DFT results

r2SCAN+rVV10 predicts that the reaction O-GaMe2* + H → O-GaMe(CH2)* + H2 (hydrogen abstraction by a radical; following O-H* + GaMe3 → O-GaMe2* + CH4; the grafted Ga is bonded to one O and one OH of the surface) on α-cristobalite SiO₂(101) surface with 4.9 single silanol groups/nm² (1.63 nm² cell) (remark: no other adsorption site was searched) has a zero-point correction to the adsorption energy before reaction of 0.01 eV.

r2SCAN+rVV10 gives the etch step (*Si)2SiCl2 + Cl(g) → (*Si)SiCl3 + *Si• (Cl• breaking the Si-Si back bond; once the site has reacted with 1 Cl2) on Si(100)-(2×1) surface with every surface dimer terminated by one Cl per atom (1.18 nm² cell) (remark: includes the strain of a crowded layer; without the halogen atom's spin-orbit coupling) a zero-point correction to the adsorption energy before reaction of 0 eV.

r2SCAN+rVV10 gives the reaction O-H* + Hf(NMe2)4 → O-Hf(NMe2)3* + HNMe2 (first ligand exchange) on hydroxylated monoclinic HfO₂(001) with 7.6 bridging OH/nm² (1.06 nm² cell) a zero-point correction to the adsorption energy before reaction of 0.02 eV and a zero-point correction to the reaction energy (from the separated reactants to the separated products) of 0.00 eV.